(110) monoclinic MoHfO₅ surface (C2/c); DFT (r2SCAN); E_surf 0.55 J/m²
(110) triclinic TcY₆CaSi₈O₂₈ surface (P1); DFT (r2SCAN); E_surf 1.20 J/m²
rhombohedral PtPdRu₈ (R3m); HSE06+D3; net magnetization 0.00 Bohr magnetons per atom
orthorhombic BiAgW₂Nb₄ (Cmcm); DFT (r2SCAN); net magnetization 0.00 Bohr magnetons per atom
triclinic AuPt₇Cu₆Ca₂O₂₄ (P-1); r2SCAN+U (remark: the magnetic order is undecided); net magnetization 0.00 Bohr magnetons per atom
tetragonal In₂Cd₂₉Se₂₄S₈ (P-42m); r2SCAN+rVV10; atomic volume 27.8 Å3/atom
PbHg30Be8TcSe40 (P1); r2SCAN+rVV10; shear modulus 16 GPa; Young's modulus E 43 GPa
rhombohedral GaAlB₂O₆ (R-3); DFT (r2SCAN); mass per unit volume 4.32 g cm⁻³; formation energy ΔEcp relative to the most competing phases -1 meV/atom; E_coh per atom 6.21 eV/atom
scheelite-type zirconium orthosilicate, O vacancy (V(O)); r2SCAN, against HSE06's band edges; oxygen vacancy donor level below the conduction band minimum 2.21 eV; energy separation between the deepest defect level and the nearest band edge 2.21 eV; energy of the defect's acceptor level (E_VBM = 0) 5.28 eV
CuMg8Zn6AlTe16 (I-42m); DFT (r2SCAN); formation energy -0.77 eV/atom
xifengite (Fe₅Si₃); DFT (r2SCAN); formation energy -0.24 eV/atom [experiment: formation enthalpy -244.8 kJ/mol]
tetragonal Fe₄B (P-42₁c); DFT (r2SCAN); largest site-resolved magnetic moment 2.66 Bohr magnetons; saturation magnetic polarisation Js 2.28 T; magnitude of the spin polarisation P at the Fermi energy 30 %; energy change from FM to the most stable non-FM ordering 144 meV per magnetic atom [experiment: Fe4B (amorphous): saturation magnetisation 1.6 T (298 K)]
ScTe2 (P-3m1); DFT-LDA; mass per unit volume 6.09 g cm⁻³; formation energy ΔEcp relative to the most competing phases 131 meV/atom; total DOS at the Fermi energy 0.60 per eV per atom
trigonal MgNa₂SbBr (P-3m1); HSE06 with spin-orbit coupling; ΔEg (smallest vertical gap minus band gap, HSE06 with SOC) 0.00 eV; spin–orbit lowering of the HSE06 gap Eg 0.21 eV
(02-21) rhombohedral V₃RhMg₂O₈ surface (R-3m); DFT (r2SCAN); adsorption energy of intact CH₄ (r²SCAN) -0.34 eV
tetragonal In₂TeSe₄ (I4/m); r2SCAN+rVV10; mass per unit volume 5.61 g cm⁻³; formation energy ΔEcp relative to the most competing phases -2 meV/atom; E_coh per atom 3.15 eV/atom